Simulation summary

With DD-r2SCAN, we obtain for a complex of germanium at the gallium position and a vacancy on the nitrogen sublattice in wurtzite gallium nitride in P6$_{3}$mc (total magnetization (μB): 0 for q = +2, 1 for q = +1, metastable minimum for q = +1) (remark: the pair isn't bound at some charges; such barriers missed their lab check, and real ones can be far lower) an activation barrier for capture of an electron at charge +2, Marcus model of 0.06 eV, a hole capture barrier E$_{b}$ (classical, CCD, initial charge state q = +1) of 1.30 eV and an E$_{b}$ (Marcus), hole capture, q = +1 of 0.84 eV.

Calculations on an interstitial ruthenium atom in 4H-silicon carbide (total magnetization (μB): 1 for q = +1, 0 for q = 0, metastable minimum for q = 0) with HSE06 (remark: one charge is never the lowest (negative U); a lower electronic state was found; the carrier changes its orbital on the way; such barriers missed their lab check, and real ones can be far lower) yield an activation barrier for capture of an electron at charge +1, Marcus model of 0.01 eV and an E$_{b}$ (Marcus), hole capture, q = 0 of 1.38 eV.

With DD-r2SCAN, we obtain for a complex of substitutional selenium and an interstitial chlorine atom in silicon-I (M$_{tot}$ = 0 μ_B at q = +1, M$_{tot}$ = 1 μ_B at q = 0) (remark: it has rearranged away from the named sites; such barriers missed their lab check, and real ones can be far lower) an activation barrier for capture of an electron at charge +1, Marcus model of 0.15 eV.

Calculations on a complex of carbon at the silicon position and an interstitial fluorine atom in low quartz (silica) (M$_{tot}$ = 1 μ_B at q = -2, M$_{tot}$ = 0 μ_B at q = -3) with HISS (remark: it has rearranged away from the named sites; a lower electronic state was found; the pair isn't bound at some charges; an unsure charge correction; the carrier changes its orbital on the way; one vibration describes it poorly; such barriers missed their lab check, and real ones can be far lower) yield an activation barrier for capture of an electron at charge -2, Marcus model of 0.54 eV and an E$_{b}$ (Marcus), hole capture, q = -3 of 1.34 eV.

Calculations on osmium at the gallium position in zinc-blende gallium phosphide in F$\bar{4}$3m (M$_{tot}$ = 0 μ_B at q = +1, M$_{tot}$ = 1 μ_B at q = 0) with r2SCAN (remark: such barriers missed their lab check, and real ones can be far lower) yield an activation barrier for capture of an electron at charge +1, Marcus model of 1.18 eV, a hole capture barrier E$_{b}$ (classical, CCD, initial charge state q = 0) of 0.66 eV and an E$_{b}$ (Marcus), hole capture, q = 0 of 0.53 eV.

With HSE06, we obtain for a vacancy on the hafnium sublattice in ordered Hf$_{0.5}$Zr$_{0.5}$O$_{2}$ in Pc (M$_{tot}$ = 1 μ_B at q = -1, M$_{tot}$ = 0 μ_B at q = -2) (remark: the host also self-traps holes; such barriers missed their lab check, and real ones can be far lower) an E$_{b}$ (Marcus), hole capture, q = -2 of 0.02 eV.

With r2SCAN, we obtain for a complex of magnesium at the hafnium position and titanium at the hafnium position in m-hafnium oxide (total magnetization (μB): 0 for q = 0, 1 for q = -1, metastable minimum for q = -1) (remark: one charge is never the lowest (negative U); one vibration describes it poorly; the host also self-traps holes; from an extrapolated curve; such barriers missed their lab check, and real ones can be far lower) an E$_{b}$ (Marcus), hole capture, q = -1 of 0.30 eV.

With r2SCAN, we obtain for a complex of a vacancy on the silicon sublattice and an interstitial hydrogen atom in zinc-blende Si$_{0.5}$Ge$_{0.5}$ (ordered alloy, total magnetic moment 0 μB for q = +1 and 1 μB for q = 0) (remark: the carrier changes its orbital on the way; one charge would lose its carrier to a band; such barriers missed their lab check, and real ones can be far lower) an activation barrier for capture of an electron at charge +1, Marcus model of 1.92 eV, a hole capture barrier E$_{b}$ (classical, CCD, initial charge state q = 0) of 0.04 eV and an E$_{b}$ (Marcus), hole capture, q = 0 of 0.03 eV.